{"formula": "borophosphosilicate glass with a 3:2:14 molar ratio of boron to phosphorus to silicon (model composition Si28B6P4O75)", "case": "one CH4 molecule, at one cell's lowest site, centred 3.03 Å from the nearest atom of the undisturbed glass, closest contact H to O 2.47 Å, at rest", "xc": "r2SCAN+rVV10", "remark": "the glass is a bond-switching model", "harmonic wavenumber of the guest with the glass held still (7th highest mode) [cm-1]": 1330, "harmonic wavenumber of the guest with the glass held still (8th highest mode) [cm-1]": 1310, "harmonic wavenumber of the guest with the glass held still (9th highest mode) [cm-1]": 1310, "harmonic wavenumber of the guest with the glass held still (10th highest mode) [cm-1]": 260, "harmonic wavenumber of the guest with the glass held still (11th highest mode) [cm-1]": 210, "harmonic wavenumber of the guest with the glass held still (12th highest mode) [cm-1]": 190}
{"formula": "β-phase Si3N4 (0001) surface with areal densities of 6.0 NH2/nm² and 6.0 NH/nm²", "case": "band of the rock of CH2 bonded to C and Si (mixed with the bend of NH bonded to two Si; rock of CH2 bonded to two C; the lower in wavenumber of 2 such; one mode per cell) at the reacting site after the step N-H* + Si(nPr)Cl3 → N-Si(nPr)Cl2* + HCl, 1.5 nm² cell", "xc": "rev-vdW-DF2", "remark": "not checked against measurements; the product may have lower forms; less sure, as it couples to atoms that were held", "infrared intensity (per cell, field normal to the surface) [km/mol]": 4.9}
{"formula": "baddeleyite-type TiO2 with 6 Zr for Ti in 8 formula units", "case": "one quasi-random cell, stress-free", "xc": "r2SCAN+rVV10", "remark": "not checked against measurements; these methods wrongly put other TiO2 phases below rutile; the baddeleyite-type cell's phonons weren't tested", "energy relative to the rutile phase [meV per formula unit]": -134.6}
{"formula": "vapor-phase ligand metathesis of MoO2F2 with Zn(C2H5)2 giving MoO2(C2H5)F and Zn(C2H5)F", "xc": "transition-state theory with Eckart tunneling on ωB97M-V//ωB97X-D3(BJ)", "remark": "not checked against measurements; a lower saddle may exist; overstated, as the saddle lies below the reactants", "log10 of the reaction probability per collision (100 °C, high-pressure limit)": -5.1, "log10 of the reaction probability per collision (200 °C, high-pressure limit)": -5.3, "log10 of the reaction probability per collision (300 °C, high-pressure limit)": -5.4, "log10 of the reaction probability per collision (400 °C, high-pressure limit)": -5.5}
{"formula": "polar orthorhombic ZrO2 (space group 29) with cation-site Ga at 6.25% and compensating O vacancies on 1.56% of the O sublattice", "case": "stress-free, one quasi-random Zr30Ga2O63 cell, uniform polarization reversal with oxygen crossing the cation planes, through Pbcm", "xc": "r2SCAN+rVV10", "mean travel of the anions relative to the cations [Å]": 0.764, "effective charge of an anion over its travel [e]": -2.01}
{"formula": "free pair of neutral scandium and palladium atoms", "case": "lowest electronic state found, head-on collision, by centre-of-mass energy", "xc": "scalar-relativistic LDA", "remark": "not checked against measurements", "distance of closest approach (at 1 eV) [Å]": 1.594, "distance of closest approach (at 3 eV) [Å]": 1.540, "distance of closest approach (at 10 eV) [Å]": 1.420, "distance of closest approach (at 30 eV) [Å]": 1.249, "distance of closest approach (at 100 eV) [Å]": 1.017, "distance of closest approach (at 300 eV) [Å]": 0.803}
{"formula": "HfOsP (hafnium osmium phosphide)", "sg": "P-62m, hexagonal", "case": "r2SCAN structure", "xc": "HSE06 + Boltzmann transport with a constant mean free path", "remark": "the same calculation in r2SCAN missed its lab check; so anisotropic that a polycrystal's value can lie far from the mean", "apparent carrier density from the size of the mean Hall coefficient at 295 K [×10²² cm⁻³]": 1.00, "Hall mobility at 295 K per nm of mean free path [cm²/(V s)]": 3.53}
{"formula": "InGaZnO4 (indium gallium zinc oxide)", "sg": "P2/m, monoclinic", "case": "tin-vacancy pair (SnIn–VIn), Ga and Zn ordered in rows, charge -1, spin 1/2, on the In site with 6 O at a mean 2.19 Å and the In site with 6 O at a mean 2.19 Å, about C1 symmetry, nucleus: Sn with 6 O at 1.98 to 2.19 Å, part of the defect, 5.31 Å from the atom with the most spin", "xc": "DD-PBE0 on HSE06 geometries", "net spin on the atom (in its Voronoi cell) [electrons]": 0.000}
{"formula": "Ta3N5 (tantalum nitride)", "sg": "Cmcm, orthorhombic", "case": "fluorine in an interstitial position (F_i)", "xc": "DD-RSH-CAM", "remark": "a lower state may be missing; the guest may have taken a host atom's site; this method missed its lab check", "highest stable charge [e]": 3}
{"formula": "a-In–Ga–Zn–O with cation ratio In:Ga:Zn = 1:2:1", "case": "In atom (neighbours O at 2.10, 2.16, 2.21, 2.22, 2.25 and 2.34 Å; nearest metal Zn at 2.92 Å; 2.89 Å from the defect) at interstitial H (charge 0; as H on metal; nearest metals Zn at 1.7 Å, Ga at 2.5 Å, Ga at 2.8 Å, Ga at 2.9 Å and In at 2.9 Å)", "xc": "HSE06 on r2SCAN geometries", "remark": "a learned potential made the glass; this method's Ga and In couplings were 30 to 70% too small in two measured radicals; the isotropic part lacks core polarization; this form is never the stable one in HSE06", "isotropic ¹¹⁵In hyperfine coupling [MHz]": -28.7, "principal ¹¹⁵In hyperfine value (smallest in size) [MHz]": -27.4, "principal ¹¹⁵In hyperfine value (middle in size) [MHz]": -28.4, "principal ¹¹⁵In hyperfine value (largest in size) [MHz]": -30.2}
{"formula": "an isolated pair of neutral Ne and Xe atoms", "case": "lowest electronic state found, head-on collision, by centre-of-mass energy", "xc": "scalar-relativistic Hartree-Fock", "remark": "the same calculation in r2SCAN missed its lab check on noble gases' repulsion below 80 eV", "distance of closest approach (at 1 eV) [Å]": 2.411, "distance of closest approach (at 3 eV) [Å]": 2.072, "distance of closest approach (at 10 eV) [Å]": 1.676, "distance of closest approach (at 30 eV) [Å]": 1.307, "distance of closest approach (at 100 eV) [Å]": 0.995, "distance of closest approach (at 300 eV) [Å]": 0.757}
{"formula": "free pair of neutral helium and indium atoms", "case": "lowest electronic state found, relative to the separate atoms", "xc": "scalar-relativistic PBE0", "remark": "not checked against measurements", "interaction energy (0.3 Å apart) [eV]": 862.7, "interaction energy (0.35 Å apart) [eV]": 594.7, "interaction energy (0.4 Å apart) [eV]": 419.8, "interaction energy (0.45 Å apart) [eV]": 303.9, "interaction energy (0.5 Å apart) [eV]": 225.6, "interaction energy (0.6 Å apart) [eV]": 133.0}